Within r²SCAN, the 193Ir nuclear gamma resonance (NGR) spectrum of BaSr2IrO5 (space group Immm, orthorhombic) is found to have an Ir Mössbauer isomer shift with respect to iridium metal of -1.06 mm/s.

Ti2CrIn (space group P4/mmm, tetragonal) was studied in r²SCAN, where its real part of the dielectric constant at a wavelength of 633 nm equals 15 and its optical dielectric constant (imaginary part, 633 nm) equals 24.

CuPdSe (space group C2/m, monoclinic) was studied in r²SCAN, where its elastic stiffness C44 equals 19.0 GPa, its elastic stiffness C55 equals 30.3 GPa, its elastic stiffness C66 equals 40.6 GPa, its elastic stiffness C15 equals -8.8 GPa, its elastic stiffness C25 equals -1.6 GPa and its elastic stiffness C35 equals 0.0 GPa.

Er3B5O12 (space group Pmna, orthorhombic) was studied in HSE (remark: 4f levels left out), where its computed Eg (direct) equals 7.19 eV.

Ba2ScUS6 (space group P21/c, monoclinic) was studied in r2SCAN+rVV10 shifted to the HSE06 gap, where its computed offset of the absorption onset above the band gap equals 0.51 eV, its E_onset (direct absorption, α = 10/μm) equals 3.03 eV, its optical absorption coefficient for vertical transitions at a wavelength of 589 nm equals 0.00 per μm and its theoretical maximum power conversion efficiency of a 0.5 μm thick solar cell from direct absorption equals 5.7 %.

C12H20N2NiO12 (space group P-1) was studied in r2SCAN+U+rVV10, where its per-atom electron population of the occupied C(2p) states equals 2.5, its occupied C 2p band center relative to the valence band maximum equals -5.24 eV, its per-atom electron population of the occupied O(2p) states equals 4.9 and its occupied O 2p band center relative to the valence band maximum equals -3.62 eV.

SiH2SeS (space group P1, triclinic) was studied in r2SCAN+rVV10, where its energy above hull (E_hull) equals 57 meV/atom, its energy of cohesion equals 3.38 eV per atom and its crystal density equals 2.58 g cm⁻³.

La2NiZn3Ga4 (space group P-4m2) was studied in r²SCAN, where its optical absorption per unit volume of a small spherical particle in water between 400 and 700 nm equals 16 μm²/μm³ and its optical absorption per unit volume of a small spherical particle in water between 700 and 1350 nm equals 5.8 μm²/μm³.

CaNi4Si2 (space group I4/mcm, tetragonal) was studied in r²SCAN, where its reflectivity (450 nm) equals 37 %, its reflectivity (550 nm) equals 40 %, its reflectivity (633 nm) equals 57 % and its reflectivity (650 nm) equals 59 %.

Within HSE, CaTaNbO6 (space group P-31c, trigonal) is found to have a computed Eg of 5.40 eV.

Pb6LaO7Cl (space group C2/m) was studied in r2SCAN+rVV10, where its elastic stiffness C11 equals 43.3 GPa, its elastic stiffness C12 equals 27.1 GPa, its elastic stiffness C13 equals 18.1 GPa, its elastic stiffness C22 equals 93.4 GPa, its elastic stiffness C23 equals 19.1 GPa and its elastic stiffness C33 equals 33.3 GPa.

BaSrTe4 (space group P4/nbm) was studied in r2SCAN+rVV10 shifted to the HSE06 gap, where its refractive index extrapolated to infinite wavelength equals 2.82, its electronic dielectric constant equals 7.94, its real part of the complex refractive index at 589 nm equals 3.62, its birefringence in the long-wavelength limit equals 0.622, its birefringence at a wavelength of 589 nm equals 1.258 and its E_onset (direct absorption, α = 1/μm) equals 1.97 eV.

TlHgPuCl6 (space group P-31c) was studied in r2SCAN+U, where its cell volume per atom equals 32.9 Å³/atom.

Within r²SCAN, Na4InNp3S8 (space group R-3m) is found to have a computed band gap with SOC of 0.00 eV.

NiMnS3 (space group R-3, rhombohedral) was studied in r²SCAN, where its mean Bader effective charge QB of Ni equals 0.84 e, its mean Bader effective charge QB of Mn equals 1.31 e and its mean Bader effective charge QB of S equals -0.72 e.

Within r²SCAN, TiIr4Zn2Sn (space group P4/mmm) is found to have a cell volume per atom of 14.7 Å³/atom.

Within r²SCAN, Sc2NiPtSb2 (space group Pm, monoclinic) is found to have an energy separation between the two highest valence bands of 0.00 eV.

Within r²SCAN, PdCu7 (space group Fm-3m, cubic) is found to have an unscreened plasma frequency of 6.80 eV, a Fermi-surface rms average of vF of 9.10 ×10⁵ m/s and a ρ0λ product of 10.4 ×10⁻¹⁶ Ω m².

La4MgZn2Ga (space group R-3m, rhombohedral) was studied in r²SCAN, where its N(EF) equals 1.09 per eV per atom.

BaMg4Ge2Si (space group P4/mmm) was studied in r²SCAN, where its bulk modulus B0 equals 53 GPa.

CeAgMnF6 (space group P-31c, trigonal) was studied in r2SCAN+U, where its per-atom electron population of the occupied Ag(4d) states equals 10, its occupied Ag 4d band center relative to the valence band maximum equals -2.24 eV, its per-atom electron population of the occupied Ce(5d) states equals 0.9, its occupied Ce 5d band center relative to the valence band maximum equals -6.09 eV, its per-atom electron population of the occupied Ce(4f) states equals 1.2 and its occupied Ce 4f band center relative to the valence band maximum equals -0.38 eV.

Within r2SCAN+rVV10, Y8PtAs3Te4 (space group R-3m) is found to have an elastic stiffness C11 of 128 GPa, an elastic stiffness C12 of 38.4 GPa, an elastic stiffness C13 of 48.7 GPa, an elastic stiffness C33 of 110 GPa, an elastic stiffness C44 of 54.3 GPa and an elastic stiffness C14 of -18.9 GPa.

Within r²SCAN, Zr4BiSbAs2 (space group P-6m2, hexagonal) is found to have a cell volume per atom of 22.8 Å³/atom.

Within r²SCAN, Heusler Pd2MnGe (space group Fm-3m) is found to have a reflection dip wavelength λ_dip of 500 nm and a reflectance at the dip of 30 %.